Simulation summary

Within WC, cubic Na (#229) is found to have a density of states within about 0.2 eV of the Fermi level of 0.461 states/eV per atom and a mean Fermi velocity of 10.66 10⁵ m/s.
trigonal Ga3AsSb2 (#156) was studied in WC (remark: doubtful), where its density of states within about 0.2 eV of the Fermi level equals 0.040 states/eV per atom.